Computed values

r2SCAN+rVV10 gives rhombohedral Sr2As (R-3m, rhombohedral) a V/N of 42.6 Å3/atom.
r²SCAN gives CaFeIn (Cmmm) a V/N of 23.4 Å3/atom.
r²SCAN gives rhombohedral TlGaO3 (R-3, rhombohedral) a V/N of 11.9 Å3/atom.
r²SCAN predicts that trigonal GaSi (P-3m1, trigonal) has a V/N of 21.9 Å3/atom.